Computed values

- MoO<sub>4</sub>Tl<sub>2</sub> in C2, monoclinic: DFT-r2SCAN magnetic moment 0.00 μ_B/atom
- Hg<sub>2</sub>Mg in I4/mmm, tetragonal: DFT-r2SCAN magnetic moment 0.00 μ_B/atom
- Ba4Al2Hf2O11 in R-3m: DFT-r2SCAN magnetic moment 0.00 μ_B/atom
- As<sub>2</sub>PtRb<sub>2</sub> in Cmcm, orthorhombic: DFT-r2SCAN magnetic moment 0.00 μ_B/atom
- AsPRh<sub>6</sub>Si in I4mm, tetragonal: DFT-PBEsol magnetic moment 0.00 μ_B/atom
- P<sub>4</sub>Pd<sub>3</sub>Ru<sub>3</sub>Sc in P-6, hexagonal: DFT-r2SCAN magnetic moment 0.00 μ_B/atom
- GePt<sub>3</sub>U in P4mm, tetragonal: DFT-r2SCAN magnetic moment 0.00 μ_B/atom
- GeSbTi in Pnma, orthorhombic: DFT-r2SCAN magnetic moment 0.00 μ_B/atom
- Pr3PtP2 in Cmcm: DFT-r2SCAN (remark: 4f moments left out) magnetic moment 0.00 μ_B/atom
- Pd2PtZn3 in Cmmm: DFT-r2SCAN magnetic moment 0.00 μ_B/atom
- PdAuSn2 in P-3m1: DFT-r2SCAN magnetic moment 0.00 μ_B/atom
- AlMg<sub>2</sub>O<sub>6</sub>Ta in R3, rhombohedral: DFT-r2SCAN magnetic moment 0.00 μ_B/atom
- Li<sub>2</sub>PtSi<sub>3</sub> in P6<sub>3</sub>/mmc, hexagonal: DFT-r2SCAN magnetic moment 0.00 μ_B/atom
- Ag<sub>4</sub>Au<sub>3</sub>Pt<sub>2</sub> in P-3m1, trigonal: r²SCAN+rVV10 magnetic moment 0.00 μ_B/atom
- Cs2ICl in R-3m: r²SCAN+rVV10 magnetic moment 0.00 μ_B/atom
- CaPt<sub>3</sub>S<sub>4</sub> in Pm-3n, cubic: r²SCAN+rVV10 magnetic moment 0.00 μ_B/atom